First-principles data

Ca₂O₈V₃ in #12, biaxial ε_∥ = -0.75%, (001) plane; SevenNet-l3i5 (machine-learned potential); volume 12.4 Å³/atom
MgO₄Sr₃ in #221; r2SCAN; volume 15.7 Å³/atom